First-principles data

When a fluorine interstitial defect in tungsten (Pm-3n, cubic) (in equilibrium with HF and H2 at 1 bar each, compound phases excluded) is calculated with RPBE on rescaled r²SCAN geometries (remark: not checked against measurements), the log10 of the fluorine solubility (atoms per host atom) at 100 °C is -74.7, the log10 of the fluorine solubility (atoms per host atom) at 400 °C is -43.6 and the log10 of the fluorine solubility (atoms per host atom) at 800 °C is -29.0.

When a fluorine interstitial defect in dititanium nitride (P42/mnm, tetragonal) (at 1 bar F2, assuming no compound formation) is calculated with r²SCAN+rVV10 on rescaled r²SCAN geometries (remark: not checked against measurements; beyond the dilute limit, so only a formal value), the log10 of the fluorine solubility (atoms per host atom) at 100 °C is 35.7, the log10 of the fluorine solubility (atoms per host atom) at 400 °C is 18.0 and the log10 of the fluorine solubility (atoms per host atom) at 800 °C is 9.8.

We ran RPBE on rescaled r²SCAN geometries on a fluorine interstitial defect in tantalum disilicide (P6222, hexagonal) (in equilibrium with HF and H2 at 1 bar each, compound phases excluded) (remark: not checked against measurements) and found that its log10 of the fluorine solubility (atoms per host atom) at 100 °C is -58.8, its log10 of the fluorine solubility (atoms per host atom) at 400 °C is -34.6 and its log10 of the fluorine solubility (atoms per host atom) at 800 °C is -23.3.

We ran r²SCAN on a fluorine interstitial defect in Al3Ru2 (I4/mmm, tetragonal) (at 1 bar F2, assuming no compound formation) (remark: not checked against measurements) and found that its log10 of the fluorine solubility (atoms per host atom) at 800 °C is -2.2.

We ran RPBE on rescaled r²SCAN geometries on a fluorine interstitial defect in aluminum (Fm-3m, cubic) (in equilibrium with HF and H2 at 1 bar each, compound phases excluded) (remark: not checked against measurements) and found that its log10 of the fluorine solubility (atoms per host atom) at 100 °C is -16.1, its log10 of the fluorine solubility (atoms per host atom) at 400 °C is -10.6 and its log10 of the fluorine solubility (atoms per host atom) at 800 °C is -8.0.

We ran PBEsol on rescaled r²SCAN geometries on interstitial F in Al3Sc (Pm-3m) (under 1 bar of F2, if no compound forms) (remark: not checked against measurements; beyond the dilute limit, so only a formal value) and found that its log10 of the fluorine solubility (atoms per host atom) at 100 °C is 21.6, its log10 of the fluorine solubility (atoms per host atom) at 400 °C is 10.3 and its log10 of the fluorine solubility (atoms per host atom) at 800 °C is 5.3.

When interstitial F in Pt (Fm-3m) (under 1 bar each of HF and H2, if no compound forms) is calculated with r²SCAN+rVV10 on rescaled r²SCAN geometries (remark: not checked against measurements; run without spin, though r2SCAN would give the crystal moments), the log10 of the fluorine solubility (atoms per host atom) at 100 °C is -73.3, the log10 of the fluorine solubility (atoms per host atom) at 400 °C is -42.6 and the log10 of the fluorine solubility (atoms per host atom) at 800 °C is -28.2.

When a fluorine interstitial defect in nickel monoaluminide (Pm-3m, cubic) (in equilibrium with HF and H2 at 1 bar each, compound phases excluded) is calculated with r²SCAN (remark: not checked against measurements), the log10 of the fluorine solubility (atoms per host atom) at 100 °C is -42.9, the log10 of the fluorine solubility (atoms per host atom) at 400 °C is -25.4 and the log10 of the fluorine solubility (atoms per host atom) at 800 °C is -17.3.

When a fluorine interstitial defect in titanium monosilicide (Pnma, orthorhombic) (at 1 bar F2, assuming no compound formation) is calculated with PBEsol on rescaled r²SCAN geometries (remark: not checked against measurements; beyond the dilute limit, so only a formal value), the log10 of the fluorine solubility (atoms per host atom) at 100 °C is 0.6 and the log10 of the fluorine solubility (atoms per host atom) at 400 °C is -1.8.

When interstitial F in HfN (Fm-3m) (under 1 bar of F2, if no compound forms) is calculated with PBEsol on rescaled r²SCAN geometries (remark: not checked against measurements), the log10 of the fluorine solubility (atoms per host atom) at 100 °C is -13.1, the log10 of the fluorine solubility (atoms per host atom) at 400 °C is -9.5 and the log10 of the fluorine solubility (atoms per host atom) at 800 °C is -7.7.

We ran PBEsol on rescaled r²SCAN geometries on a fluorine interstitial defect in tungsten mononitride (Pm-3m, cubic) (F_N plus the kicked-out N atom, p_F2 = 1 bar, competing compounds not considered) (remark: not checked against measurements; the lowest interstitial has a host atom off its site, which may take a high barrier to reach; in the undisturbed crystal it would dissolve less, bind to vacancies much more strongly and perhaps move faster; beyond the dilute limit, so only a formal value) and found that its log10 of the fluorine solubility (atoms per host atom) at 100 °C is 5.3, its log10 of the fluorine solubility (atoms per host atom) at 400 °C is 1.2 and its log10 of the fluorine solubility (atoms per host atom) at 800 °C is -0.7.

When the bound vacancy–fluorine pair in tantalum (Im-3m, cubic) (equilibrated vacancies, P_HF = P_H2 = 1 bar, provided no compound phase forms) is calculated with RPBE on rescaled r²SCAN geometries (remark: not checked against measurements), the log10 of the fluorine solubility (atoms per host atom) at 100 °C is -38.2, the log10 of the fluorine solubility (atoms per host atom) at 400 °C is -22.7 and the log10 of the fluorine solubility (atoms per host atom) at 800 °C is -15.4.

When interstitial F in AuAl2 (Fm-3m) (under 1 bar of F2, if no compound forms) is calculated with r²SCAN+rVV10 on rescaled r²SCAN geometries (remark: not checked against measurements; beyond the dilute limit, so only a formal value), the log10 of the fluorine solubility (atoms per host atom) at 100 °C is 23.7, the log10 of the fluorine solubility (atoms per host atom) at 400 °C is 11.8 and the log10 of the fluorine solubility (atoms per host atom) at 800 °C is 6.3.

We ran RPBE on rescaled r²SCAN geometries on a fluorine interstitial defect in titanium nitride (Fm-3m, cubic) (at 1 bar F2, assuming no compound formation) (remark: not checked against measurements) and found that its log10 of the fluorine solubility (atoms per host atom) at 100 °C is -42.8, its log10 of the fluorine solubility (atoms per host atom) at 400 °C is -25.9 and its log10 of the fluorine solubility (atoms per host atom) at 800 °C is -18.1.

When a fluorine interstitial defect in cobalt aluminide (Pm-3m, cubic) (at 1 bar F2, assuming no compound formation) is calculated with r²SCAN+rVV10 on rescaled r²SCAN geometries (remark: not checked against measurements; run without spin, though r2SCAN would give the crystal moments), the log10 of the fluorine solubility (atoms per host atom) at 100 °C is -22.8, the log10 of the fluorine solubility (atoms per host atom) at 400 °C is -14.3 and the log10 of the fluorine solubility (atoms per host atom) at 800 °C is -10.3.

We ran PBEsol on rescaled r²SCAN geometries on a fluorine interstitial defect in titanium trialuminide (I4/mmm, tetragonal) (in equilibrium with HF and H2 at 1 bar each, compound phases excluded) (remark: not checked against measurements) and found that its log10 of the fluorine solubility (atoms per host atom) at 100 °C is -23.9, its log10 of the fluorine solubility (atoms per host atom) at 400 °C is -15.1 and its log10 of the fluorine solubility (atoms per host atom) at 800 °C is -11.0.

We ran PBEsol on rescaled r²SCAN geometries on a fluorine interstitial defect in AlOs (Pm-3m, cubic) (in equilibrium with HF and H2 at 1 bar each, compound phases excluded) (remark: not checked against measurements) and found that its log10 of the fluorine solubility (atoms per host atom) at 100 °C is -60.2, its log10 of the fluorine solubility (atoms per host atom) at 400 °C is -35.1 and its log10 of the fluorine solubility (atoms per host atom) at 800 °C is -23.3.

When a fluorine interstitial defect in iridium oxide (P42/mnm, tetragonal) (at 1 bar F2, assuming no compound formation) is calculated with RPBE on rescaled r²SCAN geometries (remark: not checked against measurements), the log10 of the fluorine solubility (atoms per host atom) at 100 °C is -36.7, the log10 of the fluorine solubility (atoms per host atom) at 400 °C is -22.3 and the log10 of the fluorine solubility (atoms per host atom) at 800 °C is -15.6.

When a fluorine interstitial defect in tantalum nitride (P-6m2, hexagonal) (in equilibrium with HF and H2 at 1 bar each, compound phases excluded) is calculated with RPBE on rescaled r²SCAN geometries (remark: not checked against measurements), the log10 of the fluorine solubility (atoms per host atom) at 100 °C is -62.4, the log10 of the fluorine solubility (atoms per host atom) at 400 °C is -37.1 and the log10 of the fluorine solubility (atoms per host atom) at 800 °C is -25.3.

When a fluorine interstitial defect in titanium (P63/mmc, hexagonal) (at 1 bar F2, assuming no compound formation) is calculated with RPBE on rescaled r²SCAN geometries (remark: not checked against measurements; beyond the dilute limit, so only a formal value), the log10 of the fluorine solubility (atoms per host atom) at 100 °C is 36.7, the log10 of the fluorine solubility (atoms per host atom) at 400 °C is 18.4 and the log10 of the fluorine solubility (atoms per host atom) at 800 °C is 10.0.

When a fluorine interstitial defect in rhodium aluminide (Pm-3m, cubic) (in equilibrium with HF and H2 at 1 bar each, compound phases excluded) is calculated with RPBE on rescaled r²SCAN geometries (remark: not checked against measurements), the log10 of the fluorine solubility (atoms per host atom) at 100 °C is -55.6, the log10 of the fluorine solubility (atoms per host atom) at 400 °C is -32.8 and the log10 of the fluorine solubility (atoms per host atom) at 800 °C is -22.2.

We ran r²SCAN+rVV10 on rescaled r²SCAN geometries on F trapped at a vacancy in Cu (Fm-3m) (vacancies in equilibrium, under 1 bar of F2, if no compound forms) (remark: not checked against measurements; it has a very soft mode at the vacancy, so its vibrations are rough; beyond the dilute limit, so only a formal value) and found that its log10 of the fluorine solubility (atoms per host atom) at 100 °C is 7.8, its log10 of the fluorine solubility (atoms per host atom) at 400 °C is 3.5 and its log10 of the fluorine solubility (atoms per host atom) at 800 °C is 1.6.

We ran PBEsol on rescaled r²SCAN geometries on a fluorine interstitial defect in molybdenum (Im-3m, cubic) (at 1 bar F2, assuming no compound formation) (remark: not checked against measurements) and found that its log10 of the fluorine solubility (atoms per host atom) at 100 °C is -27.1, its log10 of the fluorine solubility (atoms per host atom) at 400 °C is -16.7 and its log10 of the fluorine solubility (atoms per host atom) at 800 °C is -11.9.